1. MgCdZn2O4 [Pmm2], neutral O vacancy (next to 2 Mg and 2 Zn), 32-atom cell: r2SCAN+D3(BJ)-ATM theoretical maximum gap around the Fermi energy 1.649 eV, theoretical gap between the highest occupied and lowest unoccupied levels 1.649 eV
2. Mg3YRhNi7 [No. 8]: r²SCAN DOS within ~0.4 eV of EF 0.888 states/eV per atom
3. Zr2Rh25 [I4/mmm], middle pair: TM (remark: doubtful: it includes the strain energy of another functional's geometry) pair interaction energy (negative = attractive) 0.008 eV
4. (311)-oriented fcc Pd surface, 5.8 Å thick film: vdW-DF-C09 work function φ 5.01 eV [lab value: Pd (Fm-3m): work function 5.12 eV (given as chemical potential of solid metal)]
5. NbVMoSi [Ama2]: rev-vdW-DF2 DOS within ~0.4 eV of EF 0.775 states/eV per atom
6. (100)-oriented ScRhPtSn surface [No. 119], 8.4 Å thick film: r²SCAN average distance from each atom to its closest neighbor 2.712 angstrom, height difference between the highest and lowest nuclei in the film 6.841 angstrom, minimum distance between any two atoms 2.561 angstrom
7. AuCuZn2 [No. 59], substitutional Mn impurity at the Cu site, 1 out of 8: MACE-MPA-0 (machine-learned potential) substitutional energy 0.28 eV
8. (101)-oriented Ir3Ga2Al surface [No. 123], 8.6 Å thick film: r²SCAN surface formation energy 2.17 J m-2
9. CaPtGe [No. 198]: MS-PBEl DOS within ~0.4 eV of EF 0.301 states/eV per atom
10. (11-20)-oriented MnIr3 surface [No. 187], 6.7 Å thick film: LDA (remark: doubtful) DOS within ~0.2 eV of EF 1.375 states/eV per atom, spin polarization near the Fermi level 17.25 %, largest local magnetic moment (spin contribution) 3.496 Bohr magnetons
11. Y2CI2 [No. 166], atomically thin sheet, 1 ML: HSE06+D3 electron effective mass 0.34 m_e
12. CoB2SnO6 [No. 148], substitutional Sb impurity at the Sn site, 1 out of 4: r²SCAN largest local magnetic moment (spin contribution) 2.674 Bohr magnetons
13. (11-20)-oriented VMoN2 surface [No. 187], 8.4 Å thick film: HSE12s DOS within ~0.2 eV of EF 0.211 states/eV per atom
14. Co3Ni [No. 59]: MEAM (force field) bulk elastic modulus 197 GPa
15. orthorhombic La2CuO4, substitutional Nb impurity at the Cu site, 1 out of 4: r²SCAN DOS within ~0.4 eV of EF 0.013 states/eV per atom
16. SrAgIn2Sn [No. 107]: r²SCAN formation energy per atom -0.43 eV atom⁻¹
17. Sc3Fe2Co7 [No. 166], substitutional Cu impurity at the Fe site, 1 out of 6: r²SCAN DOS within ~0.4 eV of EF 0.827 states/eV per atom, spin polarization near the Fermi level -55.87 %, total spin magnetic moment of the cell 38.22 Bohr magnetons, largest local magnetic moment (spin contribution) 2.682 Bohr magnetons
18. Rh2PtIn [I4/mmm], (100) surface, 4.0 Å film: HSE06 (remark: doubtful: it includes the strain energy of another functional's geometry) surface formation energy 1.76 J m-2
19. Sc8As3PSe4 [R-3m], S substituting for Se (site 1 of 2), 1 in 8: PBEsol substitutional energy -0.36 eV
20. (10-10)-oriented Cd2HgO3 surface [No. 166], 5.9 Å thick film: r2SCAN+D4 IP 5.16 eV
21. HfTa5Mn6 [No. 65]: PET-OMat-S (machine-learned potential) formation energy per atom -0.28 eV atom⁻¹
22. Ca2Zn3Al [P63/mmc]: HSE06 DOS within ~0.4 eV of EF 0.312 states/eV per atom
23. tetragonal NdVO4, substitutional P impurity at the vanadium site, 1 out of 6: r²SCAN (remark: doubtful) DOS within ~0.4 eV of EF 0.321 states/eV per atom
24. (11-20)-oriented AgCu4Al3 surface [No. 156], 5.5 Å thick film: HISS theoretical band gap 0.00 eV